Calculated properties

| formula | space group | system | method | remark | result | observed |
|---|---|---|---|---|---|---|
| Ga₄SSeTe₂ | - | Ge_{Ga} center (next to 1 Ga, 1 S and 2 Te) in a sheet, Ge doping level: 12.5% | DFT (PBEsol) | - | height between the outermost atoms 5.206 Å; mean distance from the doped site to its 4 nearest neighbours 2.587 Å; change in area per atom 0.956 % | - |
| AlGaNP | Pmn2$_{1}$, no. 31 | - | DFT (PBEsol) | - | density 3.883 g/cm³; mean distance to the nearest neighbour 2.024 Å; lattice constant a 3.472 Å; lattice constant b 6.169 Å; lattice constant c 5.657 Å; mean distance from Ga to its nearest neighbour 2.014 Å | - |
| iron nickel sulfide FeNiS$_{4}$ | P2/m, no. 10 | - | DFT-LDA | - | lattice constant a 4.446 Å; lattice constant b 3.387 Å; lattice constant c 5.362 Å; density 4.994 g/cm³; mean distance to the nearest neighbour 2.184 Å; β of the conventional cell 91.33 ° | - |
| BN | Fmm2 | neutral H interstitial, 24-atom cell | DFT-LDA | doubtful: the moment doesn't fit the electron count, so bands are partly filled on this k-mesh | net spin moment of the cell 0.531 μB; largest spin moment on one atom 0.018 μB | - |
| Fe$_{3}$Co intermetallic | Pmma, no. 51 | (100) surface plane, 5.9 Å thick film | DFT-LDA | doubtful: it includes the strain energy of another functional's geometry | surface energy 3.31 J/m² | - |
| CoPtNi intermetallic | Imm2, no. 44 | - | EAM (force field) | - | lowest optical phonon at the zone centre (negative if imaginary) 122.1 cm⁻¹ | - |
| ordered RuGe$_{0.25}$Si$_{0.75}$ | R3, no. 146 | Ir$_{Ru}$ (next to 1 Ge, 6 Ru and 6 Si), substituted fraction x = 1/16 | rev-vdW-DF2 | doubtful: it includes the strain energy of another functional's geometry | substitution energy 0.20 eV | - |
| PdNiSi | P3m1 | - | DFT (PBEsol) | - | lattice constant a 3.951 Å; lattice constant c 5.590 Å; density 8.490 g/cm³; mean distance to the nearest neighbour 2.352 Å; shortest distance between two atoms 2.230 Å | - |
| LiIrGa2 | - | (110) film, about 8 Å thick, with Cd for the outermost Li | rev-vdW-DF2 | - | work function 4.36 eV | - |
| corundum-type titanium sesquioxide | R$\bar{3}$c, no. 167 | (0001) surface plane, 6.9 Å thick film | DFT (PBE) | doubtful: it includes the strain energy of another functional's geometry | surface energy 1.59 J/m² | - |
| AsBr₂Pb₂Rb | #187 | (112̄0) slab, 4.3 Å thin film | HSEsol | - | calculated smallest direct gap 2.034 eV | - |
| β-mercuric sulfide | F$\bar{4}$3m, no. 216 | (110) surface plane, 12.5 Å thick film | vdW-DF-cx | - | ionization potential 5.63 eV | HgS (phase not stated): ionisation energy 5.9 eV (photoelectric threshold) |
| LiCu3O2 | R-3m | neutral Li vacancy, 24-atom cell | DFT (PBEsol) | - | mean outward shift of the defect site's first shell of neighbours -0.113 Å; largest shift of a host atom 0.113 Å | - |
| lanthanum yttrium copper antimonide LaYCu$_{2}$Sb$_{4}$ | P4mm, no. 99 | Zr$_{La}$, substituted fraction x = 1/4 | PET-MAD-S 1.6 (machine-learned potential) | - | substitution energy 1.84 eV | - |
| ordered GaP$_{0.5}$As$_{0.5}$ | C2/m, no. 12 | - | DFT (PBEsol) | - | volume 21.5 Å³ per atom | - |
| CaGa$_{2}$GeTe | P6$_{3}$mc, no. 186 | (11$\bar{2}$0) surface plane, 8.5 Å thick film | DFT (PBE) | - | surface energy 0.53 J/m² | - |
| Mo₂ReS₈Ti | #25 | neutral S vacancy defect (next to 1 Mo and 2 Ti), 24-site supercell | PBE+D3(BJ) | - | mean outward shift of the defect site's first shell of neighbours 0.135 Å; largest shift of a host atom 0.328 Å | - |
| orthorhombic zinc germanium nitride | Pna2$_{1}$, no. 33 | (010) surface plane, 9.7 Å thick film | DFT (PBE) | - | ionization potential 5.98 eV | - |
| Ge2SiN4 | R3m | In substituting for Si (6-fold site), 1 in 4 | DFT-LDA | doubtful: it includes the strain energy of another functional's geometry | substitution energy 5.75 eV | - |
| TaW2Si6 | C2/m | - | r2SCAN meta-GGA | - | density of states within about 0.2 eV of the Fermi level 0.228 states/eV per atom | - |
| C$_{6}$Si$_{5}$Sn | P3m1, no. 156 | Si$_{C}^{×}$ (site 5 of 6), 48-atom simulation cell, with respect to the elemental phases | r2SCAN meta-GGA | doubtful: it includes the strain energy of another functional's geometry | formation energy 4.17 eV | - |
| D019 Fe$_{3}$Ga | - | (0001) surface plane, 4.1 Å thick film | r2SCAN meta-GGA | - | calculated band gap 0.00 eV | - |
| GeN$_{6}$Si$_{2}$Zn$_{3}$ | P31m, no. 157 | Al$_{Si}$, substituted fraction x = 1/6 | DFT (PBE) | - | lattice constant a 5.406 Å; lattice constant c 5.303 Å; mean distance from the doped site to its 4 nearest neighbours 1.934 Å; change in volume per atom 0.220 % | - |
| AgTeSe2 | I4/mmm | - | r2SCAN meta-GGA | - | density 6.959 g/cm³; mean distance to the nearest neighbour 2.862 Å; lattice constant a 5.724 Å; lattice constant c 5.731 Å; mean distance from Te to its 6 nearest neighbours 2.863 Å; mean distance from Se to its 6 nearest neighbours 2.863 Å | - |
| Ca2PI | R-3m | (11-20) surface, 4.3 Å film | AM05 | - | calculated band gap 2.10 eV | - |
| ordered Hg$_{0.5}$Mg$_{0.5}$Te | R3m, no. 160 | (11$\bar{2}$0) surface plane, 4.6 Å thick film | DFT (PBEsol) | - | ionization potential 5.45 eV | - |
| tantalum niobium tungsten carbide Ta$_{3}$NbW$_{2}$C$_{6}$ | P$\bar{6}$2m, no. 189 | - | PET-OMat-S (machine-learned potential) | - | transverse speed of sound in a polycrystal 3.568 km/s; elastic Debye temperature 527.5 K | - |
| ScInO3 | R3c | - | LAK | - | volume 12.6 Å³ per atom | - |
| strontium titanium hafnium oxide Sr$_{2}$TiHfO$_{6}$ | I4/m, no. 87 | - | MACE-MPA-0 (machine-learned potential) | - | volume 13.1 Å³ per atom | - |
| iridium nickel germanide IrNiGe$_{2}$ | Pmn2$_{1}$, no. 31 | (100) surface plane, 7.2 Å thick film | PW91 | doubtful: it includes the strain energy of another functional's geometry | surface energy 1.67 J/m² | - |
| TaW | Cmmm | (100) surface, 8.0 Å film | DFT (PBEsol) | - | surface energy 3.70 J/m² | - |
| SRO (SrRuO$_{3}$) | Pnma, no. 62 | - | r2SCAN meta-GGA | - | density of states within about 0.4 eV of the Fermi level 0.290 states/eV per atom; spin polarisation near the Fermi level -89.26 % | - |